First-principles data

Task: estimate the r²SCAN result for Ar4CsKSe in P-6m2, no. 187.
Answer: density 2.67 g/cm³, energy above competing phases 168 meV/atom and cohesive energy 0.99 eV/atom

Task: estimate the r2SCAN+rVV10 result for sodium metathioantimonite in Pm, no. 6.
Answer: density 3.69 g/cm³ and cohesive energy 3.30 eV/atom
Experimentally, NaSbS2 (β, NaCl type, high-temperature modification, Fm-3m) has a density of 3.6 g/cm³ (X-ray density).

Task: estimate the r²SCAN result for MnCuZn2Sb2 in P-4m2, no. 115.
Answer: density 7.47 g/cm³, energy above competing phases 97 meV/atom, cohesive energy 2.58 eV/atom and states at Fermi level 0.24 per eV per atom

Task: estimate the r2SCAN+rVV10 result for ZrSeS in P21/m, no. 11.
Answer: density 4.59 g/cm³, energy above competing phases 2 meV/atom and cohesive energy 5.60 eV/atom

Q: What does r²SCAN give for CuTaS2 in Pnma, no. 62?
A: The density is 7.81 g/cm³, the energy above competing phases is 88 meV/atom and the cohesive energy is 5.31 eV/atom.

Task: estimate the r²SCAN result for Cr23C6-type Hf3Ni20B6.
Answer: density 9.97 g/cm³, energy above competing phases -18 meV/atom, cohesive energy 5.59 eV/atom and states at Fermi level 0.65 per eV per atom

Task: estimate the PBE result for KZnSb in P4/nmm, no. 129.
Answer: density 4.20 g/cm³, energy above competing phases 43 meV/atom, cohesive energy 1.92 eV/atom and states at Fermi level 0.18 per eV per atom

Task: estimate the r²SCAN result for KB3H3 in Fm-3m.
Answer: density 1.46 g/cm³ and cohesive energy 4.13 eV/atom

Q: What does r²SCAN give for LaYIr3Pt in R-3m, no. 166?
A: The density is 14.84 g/cm³, the energy above competing phases is 43 meV/atom, the cohesive energy is 6.73 eV/atom and the states at Fermi level is 0.66 per eV per atom.

Task: estimate the r²SCAN result for Ti3Ru4Sn4 in R-3m, no. 166.
Answer: density 8.17 g/cm³, cohesive energy 5.08 eV/atom and states at Fermi level 0.67 per eV per atom

Q: What does r2SCAN+U give for AgTiF6 in Pmc21, no. 26?
A: The density is 3.55 g/cm³ and the states at Fermi level is 0.128 per eV per atom.

Task: estimate the r²SCAN result for copper difluoride in Pbca, no. 61.
Answer: density 5.12 g/cm³, energy above competing phases 13 meV/atom and cohesive energy 3.70 eV/atom
In the lab, CuF2 (P21/c) shows a density of 4.85 g/cm³ and a cohesive energy of 3.55 eV per atom (heats of formation).

Task: estimate the r²SCAN result for YRhTe in Pnma.
Answer: density 8.26 g/cm³, energy above competing phases 133 meV/atom, cohesive energy 5.06 eV/atom and states at Fermi level 0.12 per eV per atom

Task: estimate the r²SCAN result for RuP3 in P-1.
Answer: density 5.19 g/cm³, energy above competing phases 169 meV/atom and cohesive energy 4.55 eV/atom

Task: estimate the r2SCAN+U result for FeF3 in C2.
Answer: density 3.32 g/cm³
As measured, FeF3 (R-3c) has a density of 3.52 g/cm³ (293 K).

Task: estimate the r2SCAN+rVV10 result for Na2Cu2ZrS4 in C2/m, no. 12.
Answer: density 3.98 g/cm³ and cohesive energy 4.43 eV/atom

Task: estimate the r2SCAN+rVV10 result for Rb2HgNiCl6 in P-3m1, no. 164.
Answer: density 4.01 g/cm³, energy above competing phases 43 meV/atom and cohesive energy 3.03 eV/atom

Q: What does r²SCAN give for Rh2Tl3 in I4/mcm, no. 140?
A: The density is 13.32 g/cm³, the energy above competing phases is 68 meV/atom, the cohesive energy is 3.38 eV/atom and the states at Fermi level is 0.55 per eV per atom.

Task: estimate the r²SCAN result for Tl2NpF6 in Cmcm, no. 63.
Answer: density 8.05 g/cm³, energy above competing phases -2 meV/atom and cohesive energy 4.64 eV/atom

Q: What does r2SCAN+rVV10 give for MgMn2Sb2 in P42/nmc, no. 137?
A: The density is 4.73 g/cm³ and the cohesive energy is 3.12 eV/atom.

Q: What does r2SCAN+U+rVV10 give for Mn3Cl8 in C2/m?
A: The density is 3.04 g/cm³ and the energy above competing phases is 30 meV/atom.

Task: estimate the r²SCAN result for NaSnVO4 in Imma.
Answer: density 4.88 g/cm³, energy above competing phases 72 meV/atom and cohesive energy 5.04 eV/atom

Task: estimate the r²SCAN result for Na2ZnTiO4 in P2/c, no. 13.
Answer: density 4.36 g/cm³, energy above competing phases 32 meV/atom and cohesive energy 4.83 eV/atom

Task: estimate the optB86b-vdW result for Ca2PdBr2 in P-3m1, no. 164.
Answer: density 3.97 g/cm³ and energy above competing phases 144 meV/atom